Formula & System & Functional & Remark & Energy of the initial state relative to the neutral site alone and HF in the gas [eV] & Energy of the transition state relative to the neutral site alone and HF in the gas [eV] & Energy of the final state relative to the neutral site alone and HF in the gas [eV] \\
\hline
O vacancy defect near the interface of an amorphous SiO$_{2}$ film with a β-Ga$_{2}$O$_{3}$($\bar{2}$01) substrate & 5.1 Å into the amorphous SiO2 from interface 1, total charge 0, reaction: Si-Si + HF → Si-F + H-Si & r2SCAN+rVV10 & one path at one site in one model; an end point may not be fully relaxed; not checked against measurements & -0.15 & 1.18 & -1.78 \\